formula & system & functional & remark & result \\
\hline
hydroxylated hexagonal La₂O₃(0001) (10.0 OH/nm²) & reaction [C4H9S]* + MoO2Cl2 → Cl* + [C4H9S]MoO2Cl at a full inhibitor layer of butanethiol (bound by BuSH + OH* → C4H9S* + H2O; 5.8 per nm²), less one molecule per cell,, 1.20 nm² supercell, gas pressure 10 Pa & transition-state theory on HSE06-D3(BJ)//r²SCAN+rVV10 & not checked against measurements; from a constrained structure, not a true saddle; other bonds change too; the products lie above the transition state; the slab has a lower form; the surface has many forms, and lower ones may exist; with estimated vibrations & log10 of the net rate per site in s⁻¹, ignoring competing reactions (250 °C) 3.9; log10 of the net rate per site in s⁻¹, ignoring competing reactions (400 °C) 3.0; log10 of the net rate per site in s⁻¹, ignoring competing reactions (550 °C) 2.3 \\
amorphous SiO2 with 4.1 OH per nm² & reaction O-[C5H10F3Si]* + MoCl5 → O-MoCl4* + [C5H10F3Si]Cl at a full inhibitor layer of (dimethylamino)dimethyl(3,3,3-trifluoropropyl)silane (bound by SiMe2(C2H4CF3)(NMe2) + H* → SiC5H10F3* + C2H7N; 2.1 per nm²), less one molecule per cell,, 1.45 nm² cell & r²SCAN+rVV10 & not checked against measurements; one patch of a glass that a learned potential made; the slab has a lower form & transition-state energy (relative to the separated reactants) 1.41 eV; activation barrier (from the adsorbed state) 2.30 eV; reaction energy (from the separated reactants to the adsorbed products) 0.27 eV; reaction energy (from the separated reactants to the separated products) 0.10 eV \\
OH-terminated amorphous Al₂O₃ (7.2 OH nm⁻²) & isopropoxodimethylaluminium adsorbed on a full inhibitor layer of (dimethylamino)trimethylsilane (bound by SiMe3(NMe2) + H* → SiC3H9* + C2H7N; 2.7 per nm²), lateral cell area: 1.11 nm² & transition-state theory on optB88-vdW//r²SCAN+rVV10 & not checked against measurements; one patch of a glass that a learned potential made; the slab has a lower form; with estimated vibrations & log10 of the rate constant of molecular desorption in s⁻¹ (150 °C) 5.9; log10 of the rate constant of molecular desorption in s⁻¹ (250 °C) 8.9; log10 of the rate constant of molecular desorption in s⁻¹ (350 °C) 11.0 \\
clean (111) facet of Cu & H2O adsorbed on a full inhibitor layer of CF3COOH (bound by CF3COOH → C2O2F3* + ½ H2; 6.1 per nm²), lateral cell area: 1.48 nm² & transition-state theory on optB88-vdW//r²SCAN+rVV10 & r2SCAN+rVV10 missed its lab check on layers' densities and losses; includes a rearrangement of the surface & Arrhenius activation energy of molecular desorption (250 °C) 0.66 eV; log10 of the rate constant of molecular desorption in s⁻¹ (150 °C) 9.0; log10 of the rate constant of molecular desorption in s⁻¹ (250 °C) 10.5; log10 of the rate constant of molecular desorption in s⁻¹ (350 °C) 11.5; log10 of the rate constant of molecular desorption in s⁻¹ (450 °C) 12.2 \\
bare cubic TaN(100), distorted & reaction MoOCl4 → MoOCl3* + Cl*, 1.54 nm² supercell, gas pressure 10 Pa & transition-state theory on optB88-vdW//r²SCAN+rVV10 & r2SCAN+rVV10 missed its lab check on sticking probabilities; a bond of the adsorbed molecule is much longer than in the gas; a structure isn't fully relaxed; its electronic state is in doubt; other bonds change too; the ideal slab's distortion is peculiar to this cell & Arrhenius activation energy of the reaction from the adsorbed state (250 °C) 0.37 eV; log10 of the rate constant of the reaction from the adsorbed state in s⁻¹ (250 °C) 9.2 \\
OH-terminated amorphous HfO₂ (6.7 OH nm⁻²) & reaction O-H* + Y(MeCp)3 → O-Y(MeCp)2* + MeCpH (Y(MeCp)3 = tris(methylcyclopentadienyl)yttrium) at a full inhibitor layer of butanethiol (bound by BuSH + OH* → C4H9S* + H2O; 3.3 per nm²), less one molecule per cell,, 1.19 nm² supercell, gas pressure 10 Pa & transition-state theory on HSE06-D3(BJ)//r²SCAN+rVV10 & not checked against measurements; an unconfirmed saddle; one patch of a glass that a learned potential made; with estimated vibrations & Arrhenius activation energy of the reaction from the adsorbed state (250 °C) 0.88 eV; log10 of the rate constant of the reaction from the adsorbed state in s⁻¹ (250 °C) 4.6; log10 of the reverse rate constant in s⁻¹ (250 °C) 6.9; log10 of the reaction probability per collision (250 °C) -1.4 \\
β-Si₃N₄(0001) with Si-H and NH surface densities of 6.0 and 6.0 nm⁻² & reaction N-H* + HfCp(NMe2)3 → N-Hf(C5H5)(NMe2)2* + HNMe2 (HfCp(NMe2)3 = (cyclopentadienyl)tris(dimethylamido)hafnium), lateral cell area: 1.50 nm² & HSE06-D3(BJ)//r²SCAN+rVV10 & not checked against measurements & reaction energy (from the separated reactants to the separated products) -0.24 eV \\
AlN(0001), with NH2 on three in four of the top Al atoms and NH3 on the rest, carrying the product of RuCpEt(CO)2 → Ru(C5H5)Et(CO)* + CO & reaction Ru(C5H5)Et(CO)* + H2 → Ru(C5H5)Et(CO)(H2) (which leaves the surface, with the co-reactant's H-H bond parted), lateral cell area: 1.00 nm² & optB88-vdW//r²SCAN+rVV10 & not checked against measurements; the polar slab has an unscreened field; the precursor's own reaction is doubtful & activation barrier (from the adsorbed state) 0.69 eV; transition-state energy (relative to the separated reactants) 0.56 eV; reaction energy (from the separated reactants to the adsorbed products) -0.34 eV; reaction energy (from the separated reactants to the separated products) 0.31 eV; desorption energy of the gaseous product 0.65 eV \\